DFT results

| compound | symmetry | method | remark | energy of mixing from ZrSiSe and HfSiSe in the P4/nmm structure [meV/atom] |
|---|---|---|---|---|
| HfZr3Si4Se4 | I4mm, no. 107 | DFT-PBE | doubtful: it includes the strain energy of another functional's geometry | 0.064 |
| HfZrSi2Se2 | Imma, no. 74 | DFT (LDA) | doubtful: it includes the strain energy of another functional's geometry | -0.618 |